Simulation summary

When a nearest-neighbor Fe_Ga–Sc_Ga pair in α-GaN (charge 0, spin 5/2, about C1 symmetry, nucleus: Ga with 4 N at 1.93 to 1.96 Å, 3.21 Å from the atom with the most spin) is calculated with DD-PBE0 on HSE06 geometries (remark: the isotropic part lacks core polarization), the ⁶⁹Ga isotropic hyperfine coupling is 7.96 MHz and the ⁶⁹Ga anisotropic hyperfine parameter b (A∥ = a + 2b) is 1.16 MHz.